{"compound": "MnMoN2", "space_group": "P-6m2", "system": "-1% biaxial strain in the (11-20) plane", "method": "HSEsol", "remark": "doubtful: the cells may be in different spin or electronic states, so their differences needn't come from the stated change", "largest spin moment on one atom [μB]": 3.033}